clean GaN(0001)-(2×2) with Ga adatoms, neutral As atom on N's site, 1.05 nm² surface cell / r2SCAN+rVV10 (remark: includes a rearrangement of the surface) / mean length of the As atom's bonds to the host (in the fourth atomic layer) 2.39 Å
clean Si(001)-(2×1), neutral As atom on Si's site, 2.36 nm² surface cell / r2SCAN+rVV10 / mean length of the As atom's bonds to the host (in the top atomic layer) 2.43 Å / mean length of the As atom's bonds to the host (in the second atomic layer) 2.43 Å / mean length of the As atom's bonds to the host (in the third atomic layer (between the dimer rows)) 2.45 Å / mean length of the As atom's bonds to the host (in the third atomic layer (under a dimer row)) 2.41 Å / mean length of the As atom's bonds to the host (in the fourth atomic layer (between the dimer rows)) 2.45 Å / mean length of the As atom's bonds to the host (in the fourth atomic layer (under a dimer row)) 2.41 Å